Computed values

glassy Al36.1Si5.3Hf2.6O28N28 was studied in r²SCAN+rVV10 (remark: a learned potential made the glass; this method failed its lab check; its conductivities tend to be low), where its Allen-Feldman thermal conductivity (100 K) equals 0.469 W/(m K), its Allen-Feldman thermal conductivity (150 K) equals 0.768 W/(m K), its Allen-Feldman thermal conductivity (200 K) equals 1.00 W/(m K), its Allen-Feldman thermal conductivity (250 K) equals 1.17 W/(m K), its Allen-Feldman thermal conductivity (400 K) equals 1.47 W/(m K) and its Allen-Feldman thermal conductivity (500 K) equals 1.56 W/(m K). glassy Hf14.4Ti12La6.2Si1.7O65.6 was studied in r²SCAN+rVV10 (remark: a learned potential made the glass; this method failed its lab check; its conductivities tend to be low), where its Allen-Feldman thermal conductivity (100 K) equals 0.386 W/(m K), its Allen-Feldman thermal conductivity (150 K) equals 0.539 W/(m K), its Allen-Feldman thermal conductivity (200 K) equals 0.654 W/(m K), its Allen-Feldman thermal conductivity (250 K) equals 0.738 W/(m K), its Allen-Feldman thermal conductivity (400 K) equals 0.876 W/(m K) and its Allen-Feldman thermal conductivity (500 K) equals 0.920 W/(m K). glassy SiC0.262N0.277 (ρ = 2.502 g/cm³) was studied in r²SCAN+rVV10 (remark: a learned potential made the glass; this method failed its lab check; its conductivities tend to be low), where its Allen-Feldman thermal conductivity (100 K) equals 0.427 W/(m K), its Allen-Feldman thermal conductivity (150 K) equals 0.619 W/(m K), its Allen-Feldman thermal conductivity (200 K) equals 0.741 W/(m K), its Allen-Feldman thermal conductivity (250 K) equals 0.819 W/(m K), its Allen-Feldman thermal conductivity (400 K) equals 0.930 W/(m K) and its Allen-Feldman thermal conductivity (500 K) equals 0.963 W/(m K). Within r²SCAN+rVV10, glassy gallium-tellurium (23 at.% Ga and 77 at.% Te) (remark: a learned potential made the glass; this method failed its lab check; its conductivities tend to be low) is found to have a Allen-Feldman thermal conductivity (100 K) of 0.114 W/(m K), a Allen-Feldman thermal conductivity (150 K) of 0.118 W/(m K), a Allen-Feldman thermal conductivity (200 K) of 0.120 W/(m K), a Allen-Feldman thermal conductivity (250 K) of 0.121 W/(m K), a Allen-Feldman thermal conductivity (400 K) of 0.122 W/(m K) and a Allen-Feldman thermal conductivity (500 K) of 0.122 W/(m K). Within r²SCAN+rVV10, amorphous Hf93Al7 oxynitride with 31% N (remark: a learned potential made the glass; this method failed its lab check; its conductivities tend to be low) is found to have a Allen-Feldman thermal conductivity (600 K) of 0.992 W/(m K). amorphous Ge41Sb25Se34 was studied in r²SCAN+rVV10 (remark: a learned potential made the glass; this method failed its lab check; its conductivities tend to be low), where its Allen-Feldman thermal conductivity (600 K) equals 0.181 W/(m K). glassy Ti23.7Zr9.7O66.7 was studied in r²SCAN+rVV10 (remark: a learned potential made the glass; this method failed its lab check; its conductivities tend to be low), where its Allen-Feldman thermal conductivity (100 K) equals 0.492 W/(m K), its Allen-Feldman thermal conductivity (150 K) equals 0.727 W/(m K), its Allen-Feldman thermal conductivity (200 K) equals 0.901 W/(m K), its Allen-Feldman thermal conductivity (250 K) equals 1.03 W/(m K), its Allen-Feldman thermal conductivity (400 K) equals 1.23 W/(m K) and its Allen-Feldman thermal conductivity (500 K) equals 1.29 W/(m K). glassy Al21.2Zr6.4La6.1Ti4.2O62.1 was studied in r²SCAN+rVV10 (remark: a learned potential made the glass; this method failed its lab check; its conductivities tend to be low), where its Allen-Feldman thermal conductivity (100 K) equals 0.437 W/(m K), its Allen-Feldman thermal conductivity (150 K) equals 0.650 W/(m K), its Allen-Feldman thermal conductivity (200 K) equals 0.812 W/(m K), its Allen-Feldman thermal conductivity (250 K) equals 0.932 W/(m K), its Allen-Feldman thermal conductivity (400 K) equals 1.13 W/(m K) and its Allen-Feldman thermal conductivity (500 K) equals 1.19 W/(m K).